Crystal	Symmetry	Case	Theory	a-axis lattice constant [Å]	b [Å]	Unit-cell edge length c [Å]	Density ρ [g/cm³]	Average nearest-neighbour interatomic distance [Å]	Shortest bond length from N to its first coordination sphere [Å]
Zr3TiNb2N6	Pm	+2% uniaxial strain along [100]	PBE	5.607	3.152	7.741	7.178	2.205	2.154